DFT results

orthorhombic ordered Cd₀.₄Zn₀.₆In₀.₂Ga₀.₈AsS (Pmm2, orthorhombic), carriers: holes by HSE06 (remark: or more) -> mh* in the heaviest direction (HSE06) 50 m_e
monoclinic Sc₆O₅ (C2/m, monoclinic) by PBEsol with the coupling to phonons -> linear specific heat coefficient 16.32 mJ/(mol K²)
Mn2FeCo2 (I4/mmm) by r2SCAN -> magnetic moment per atom 0.00 Bohr magnetons per atom
triclinic HgGaGeSi₄As₃ (P1, triclinic) by r²SCAN+rVV10 -> magnetic moment per atom 0.00 Bohr magnetons per atom
orthorhombic LiAlTiO₄ (P2₁2₁2₁, orthorhombic) by r²SCANh -> cell volume per atom 9.6 A^3/atom
ZnAlSbTe (P3m1) by r²SCAN+rVV10 -> ρ_calc 4.95 g/cm^3, decomposition energy (negative if stable) 16 meV/atom, cohesive energy per atom 3.05 eV atom⁻¹
rhombohedral HfTaCoNiSi₂ (R3m, rhombohedral) by r2SCAN -> ρ_calc 9.71 g/cm^3, decomposition energy (negative if stable) 78 meV/atom, cohesive energy per atom 6.22 eV atom⁻¹
monoclinic SrGe₅(P₂Se₆)₃ (Pc, monoclinic) by r²SCAN+rVV10 -> bulk modulus 22 GPa
triclinic (PH₄)Cl·3HF (P1, triclinic) by r²SCAN+rVV10 -> ρ_calc 1.67 g/cm^3, decomposition energy (negative if stable) 18 meV/atom, cohesive energy per atom 2.97 eV atom⁻¹
tetragonal HfTaSi₂AsSe (P4mm, tetragonal) by PBEsol -> cell volume per atom 16.7 A^3/atom
tetragonal HfGeTe (P4/nmm, tetragonal) by r2SCAN -> r2SCAN square-wire resistivity ρ (w = 8 nm, T = 300 K) 33.8 μΩ cm
(10-1) monoclinic Ba₂SrAl₆Si₂O₁₆ surface (C2, monoclinic) by r2SCAN -> γ_surf 1.48 J/m²
orthorhombic RbZnBrCl₂ (Pnma, orthorhombic) by DD-RSH-CAM with spin-orbit coupling -> theoretical energy by which the lowest direct gap exceeds the band gap with the DD-RSH-CAM functional 0.00 eV
Mg9MnO8(AsO4)2 (R-3m) by r²SCAN+U+rVV10 -> cell volume per atom 10.1 A^3/atom
GaN3 (P-43m) by HSE06 -> cell volume per atom 84.4 A^3/atom
chalcopyrite silver indium diselenide (I-42d, tetragonal) by r²SCAN+rVV10 -> ρ_calc 5.73 g/cm^3, decomposition energy (negative if stable) -18 meV/atom, cohesive energy per atom 3.30 eV atom⁻¹; vs experiment: density 5.81 g/cm³ (chalcopyrite, X-ray), cohesive energy 3.122 eV per atom (mass spectrometry)
rhombohedral Ba₃BiN (R-3m, rhombohedral), temperature: 600, bands: hse06, carriers: holes, doping: 19 by strained cells' levels (r²SCAN, without spin-orbit coupling) -> deformation potential constant for holes 1.6 eV
Sr2AgInP2H2 (Pccm) by HSE06 -> ω_max(Γ) in HSE06 without LO-TO splitting 951 cm^-1, integrated molar absorption coefficient of the strongest IR line at the HSE06 level 5085 km/mol per formula unit, volume-normalized sum of all IR mode intensities calculated with HSE06 78.16 km/mol per Å³, fraction of the total IR intensity in the strongest line (HSE06) 41 %, HSE06 frequency of the most intense IR mode 846 cm^-1
In3SnO6 (R-3), compare: mixture by LDA against the same mixture relaxed again -> E(compound) − E(competing-phase mixture) in DFT-LDA 81 meV/atom
triclinic Cu₂TiVMo₂O₁₂ (P1, triclinic) by r2SCAN -> cell volume per atom 11.1 A^3/atom
rhombohedral MnFe₂TiO₆ (R3, rhombohedral) by r²SCAN+U -> magnetic moment per atom 0.50 Bohr magnetons per atom
rhombohedral Ca₇(CN₂)₃F₈ (R-3m, rhombohedral) by r²SCANh -> ΔEf -2.64 eV atom⁻¹
cubic Cu₇AuAl₁₆ (Fm-3m, cubic) by r2SCAN -> ρ_calc 4.63 g/cm^3, decomposition energy (negative if stable) 5 meV/atom, cohesive energy per atom 3.91 eV atom⁻¹, density of states at the Fermi energy 0.28 per eV per atom
monoclinic LiIn₃GaP₃TeS (P2, monoclinic) by r²SCAN+rVV10 -> lattice thermal conductivity along the a axis at 300 K from the Boltzmann transport equation with r2SCAN 11.88 W/mK, b-axis lattice thermal conductivity at 300 K from the Boltzmann transport equation with r2SCAN 11.36 W/mK, κph ∥ c (300 K, BTE, r2SCAN) 4.76 W/mK, Λ at κ_cum/κL = 0.5 (r2SCAN phonon BTE, 300 K) 150.4 nm, lattice contribution to the thermal conductivity at 300 K (directional average, single isotope per element, r2SCAN + BTE) 9.55 W/mK, four-phonon (4ph) share of scattering among the phonons responsible for heat transport at 300 K from the Peierls–Boltzmann equation in r2SCAN 13.8 %